Calculated properties

HSE06 ΔSCF on r2SCAN geometries predicts that Wᵢ in alpha-Al₂O₃ [R-3c, No. 167] (charge 0, atom: Al with 6 O at 1.82 to 2.21 Å and 1 W at 2.24 Å, 2.2 Å from the defect) (remark: such values missed their lab check, which had only other elements) has a change in aluminum 2p binding energy from its perfect-crystal value of -1.11 eV.

r2SCAN ΔSCF gives Nᵢ-Hᵢ in AlN (charge -2, atom: Al with 1 H at 1.76 Å and 4 N at 1.79 to 1.98 Å, 1.8 Å from the defect) (remark: such values missed their lab check, which had only other elements) a change in aluminum 2p binding energy from its perfect-crystal value of -1.73 eV, an Al 2p BE shift due to initial-state effects, relative to the perfect lattice of -1.61 eV and a final-state contribution to the Al 2p core-level shift relative to the perfect crystal of -0.12 eV.

PBEsol ΔSCF on HSE06 geometries predicts that an Al atom (bonded to 4 O at 1.75 to 1.84 Å; 2.3 Å from the defect's centre; 0.7 Å into the amorphous Al2O3 from the interface) at an O vacancy (charge 0; 0.4 Å into the amorphous Al2O3 from the interface) in a stack of amorphous Al₂O₃/amorphous InGaZnO₄ heterostructure (remark: atoms' shifts narrowly missed their lab check; one small model of the interface; includes a wider rearrangement of the stack; the frozen core made Al's shifts 12% off in test molecules) has an Al 2p core-level shift relative to the same atom in the defect-free structure of -0.19 eV, an initial-state contribution to the Al 2p core-level shift relative to the same atom without the defect of -0.14 eV and a contribution of final-state screening to the aluminum 2p XPS shift compared with the same atom without the defect of -0.05 eV.

r2SCAN ΔSCF predicts that an Al atom (bonded to 8 Ti at 2.65 to 2.84 Å; in the electrode's outer plane) in a stack of Ti₃AlC–monoclinic HfO₂–Ti₃AlC junction with all three layers (001)-oriented (remark: atoms' shifts narrowly missed their lab check; one small model of the interface; the stack's own moments are left out; the frozen core made Al's shifts 12% off in test molecules) has an Al 2p core-level shift (CLS) with respect to the mean line inside the electrode of -0.51 eV.